Calculated properties

Within r2SCAN+U+rVV10, MnCu2KCl6 (C2/c, no. 15) is found to have a volume magnetization μ0M of 0.19 T and a spin polarization at the Fermi level of 100 %.